Simulation summary

Calculations on the etch step (*Si)(*SiH)SiCl2 + HCl(g) → (*Si)SiCl3 + *SiH2 (HCl breaking the Si-Si chain bond; once the site has reacted with 1 HCl) on (110) surface of silicon with every outermost atom terminated by a single hydrogen atom (1.25 nm² cell) with r²SCAN+rVV10 yield a change in surface-normal dipole per cell at the TS vs. the pre-reaction surface (outward positive) of -0.37 e Å, a net charge on the reacting Cl atom at the transition state from Hirshfeld population analysis of -0.21 e, a net charge on the reacting H atom at the transition state from Hirshfeld population analysis of -0.03 e and a Δμ$_{z}$ per cell (surface with adsorbed products − initial surface, z pointing out of the surface) of -0.17 e Å.
Calculations on the etch step (*Ge)2GeBr2 + HBr(g) → (*Ge)GeBr3 + *GeH (HBr breaking the Ge-Ge back bond; once the site has reacted with 1 Br2) on (100) germanium with a 2×1 dimer reconstruction and every dimer atom singly Br-terminated (1.28 nm² cell) with r²SCAN+rVV10 (remark: includes the strain of a crowded layer; one ligand starts as a bridge to another atom; other bonds change too) yield a change in surface-normal dipole per cell at the TS vs. the pre-reaction surface (outward positive) of 0.01 e Å, a net charge on the reacting Br atom at the transition state from Hirshfeld population analysis of -0.03 e and a net charge on the reacting H atom at the transition state from Hirshfeld population analysis of -0.03 e.